{"formula": "ZrTiSe2Te2", "case": "neutral Te-on-Se antisite in a sheet, 36-atom cell", "xc": "DFT (r2SCAN)", "work function φ [eV]": 5.13}